Crystal	Space group	System	Functional	Remark	γ_surf [J/m²]
BaHf₇AsO₁₆(11̄1) surface	P1	-	DFT-r2SCAN	-	1.1
CaBi₄O₉(111) surface	P2/c	-	DFT-r2SCAN	-	0.5
Ba₅Ta₄O₁₅(011̄3) surface	P3̄m1	-	DFT (LDA)	-	1.1
Zr₆Sb₂N(011) surface	Amm2	-	DFT-r2SCAN	perhaps lowered by a distortion	1.3
Nd₂MnN₃(110) surface	Immm	-	DFT-r2SCAN	-	1.3
Ta₂Mo(102) surface	I4/mmm	-	DFT-r2SCAN	-	3.0
chalcopyrite silver aluminium sulfide(102) surface	I4̄2d	-	DFT-r2SCAN	-	0.6
Ti5Sn4	P63/mcm	(11-22) surface	DFT-r2SCAN	-	1.2
WIr₂(010) surface	Pnma	-	DFT-r2SCAN	-	3.1
Mg₈Cd₈Te₃Se₁₂S(201) surface	C2	-	DFT-r2SCAN	-	0.4
SrAg	Pnma	(410) surface	DFT-r2SCAN	-	0.5
Ca3Cu2Al7	R-3m	(01-12) surface	DFT-r2SCAN	-	1.1
Na₂UTiO₆(001) surface	P2₁/c	-	DFT-r2SCAN	-	0.8
Ti₂MoGe₂(221) surface	P4/mbm	-	DFT-r2SCAN	-	1.9
YHf2N3	P63/mmc	(10-11) surface	DFT-r2SCAN	-	1.9
ScMo(001) surface	P4/nmm	-	DFT-r2SCAN	-	0.8
Tb₆FeBi₂(112̄0) surface	P6̄2m	-	DFT-r2SCAN	-	0.9
Sn₅Te₇(101) surface	C2/m	-	r²SCAN+rVV10	-	0.3
CdZn₂S₃(010) surface	Cmc2₁	-	r²SCAN+rVV10	-	0.6
BaZnAs2O7	P21/c	(10-4) surface	DFT-r2SCAN	-	0.7
GaSn₂Bi(022̄1) surface	R3m	-	r²SCAN+rVV10	-	0.7
Mg₄Mn₅Te₃O₁₈(102̄) surface	P1̄	-	r²SCAN+U	-	1.1
La3Ni4P4	Immm	(114) surface, no spin	DFT-r2SCAN	-	1.1
CaNi4B	P6/mmm	(11-20) surface, no spin	DFT-r2SCAN	-	2.0